compound  method  result
VV⁰ defect with three cap-site Sn atoms in cubic SiC strained by (+2%, +2%, +2%)  ΔSCF r²SCAN  ZPL 0.8458 eV
NV⁻ in diamond with side Ge at (+2, +2, +2)% strain  ΔSCF r²SCAN  ZPL 1.696 eV
OV⁰ in 3C-SiC at (+0.15, +0.15, −2)% strain  Ours   (PBE)  ZPL 1.315 eV; Huang-Rhys factor S 0.961; radiative decay lifetime 29.5 ns